Simulation summary

| compound | symmetry | method | inverse range of the screening [Å⁻¹] |
|---|---|---|---|
| Mo2 O35 V2 W8 | C2 | a fit to the RPA's screening (on r2SCAN's bands) | 1.28 |
| HgZn2Si3As6 | Fdd2 | a fit to the RPA's screening (on r2SCAN's bands) | 1.20 |
| Ge1 Pt1 Se1 | P2$_1$3 | a fit to the RPA's screening (on r2SCAN's bands) | 1.34 |
| scheelite-type ZrSiO$_4$ | - | a fit to the RPA's screening (on r2SCAN's bands) | 1.51 |